Computed values

MgHfO3 (R3m) / GW (G0W0@PBE) / computed minimum direct energy gap: 4.034 eV
orthorhombic S₂Zr (Pca2₁), -0.75% strain applied along the [100] axis / GFN1-xTB (tight binding) / computed minimum direct energy gap: 0.635 eV
ScInN2 (P4/mmm) / HSEsol / computed minimum direct energy gap: 2.030 eV
SrTiO3 (Amm2) / GW (G0W0@PBE) / computed minimum direct energy gap: 4.104 eV [expt.: SrTiO3 (cubic perovskite): smallest direct gap 3.75 eV (298 K, Gamma-Gamma)]
orthorhombic O₄SiSn (Cmmm) / HSE06 / computed minimum direct energy gap: 3.684 eV
LiF (Fm-3m), at 10 GPa / HSE06@PBE / computed minimum direct energy gap: 12.71 eV [expt.: LiF (Fm-3m) at ambient pressure: band gap 13.7 eV (single crystal, optical absorption)]
tetragonal Al₃GaSb₄ (P4̄m2), under an applied pressure of 8 GPa / HSE06@PBE / computed minimum direct energy gap: 1.467 eV
tetragonal F₂Sn, +4.5% strain applied along the [001] axis / HSE06@PBE / computed minimum direct energy gap: 4.801 eV
Ga5Al3N8 (Cm), +1% uniaxial strain along [001] / PBE / computed minimum direct energy gap: 2.629 eV
tetragonal SSeZn₂ (P4̄m2), biaxially strained by +1.5% in the (001) plane, cell otherwise fixed / HSE06@PBE / computed minimum direct energy gap: 2.387 eV
trigonal Ga₃InSe₃Te (P3m1), (0001) in-plane biaxial strain of -1.6% / PBE0@PBE / computed minimum direct energy gap: 2.034 eV
orthorhombic Al₂InN₅Sc₂ (Immm) / PBEsol / computed minimum direct energy gap: 1.520 eV